Task: estimate the r2SCAN+rVV10 result for Tl3ScSe3 in P21/m.
Answer: thallium 6s occupation number per atom 1.8, centre of gravity of the occupied Tl 6s states with respect to the top of the valence band -4.97 eV, thallium 6p occupation number per atom 1.1, scandium 3d occupation number per atom 1.6, selenium 4p occupation number per atom 4.6 and centre of gravity of the occupied Se 4p states with respect to the top of the valence band -2.36 eV

Task: estimate the r2SCAN result for Pr2(CO3)3 in I213.
Answer: praseodymium 5d occupation number per atom 1.1, centre of gravity of the occupied Pr 5d states with respect to the top of the valence band -2.99 eV, carbon 2p occupation number per atom 1.4, centre of gravity of the occupied C 2p states with respect to the top of the valence band -5.32 eV, oxygen 2p occupation number per atom 4.7 and centre of gravity of the occupied O 2p states with respect to the top of the valence band -2.56 eV

Q: What does r2SCAN give for Sr3PoO6 in P2_1/c, #14?
A: The polonium 6p occupation number per atom is 1.3, the centre of gravity of the occupied Po 6p states with respect to the top of the valence band is -4.00 eV, the oxygen 2p occupation number per atom is 5.2 and the centre of gravity of the occupied O 2p states with respect to the top of the valence band is -1.34 eV.

Task: estimate the r2SCAN result for Sr5Ni2Sb (strontium nickel antimonide) in I4/mcm, #140.
Answer: nickel 3d occupation number per atom 9.1, band center ε_3d − EF of occupied Ni states -1.29 eV, antimony 5s occupation number per atom 1.8, band center ε_5s − EF of occupied Sb states -9.28 eV, antimony 5p occupation number per atom 4.9 and band center ε_5p − EF of occupied Sb states -2.50 eV